[r²SCAN+rVV10] ZrS3 (No. 11), Al on the Zr site, 1-in-8 replacement: net spin magnetic moment per cell = 1 Bohr magnetons, largest local spin magnetic moment μ_spin = 0.147 Bohr magnetons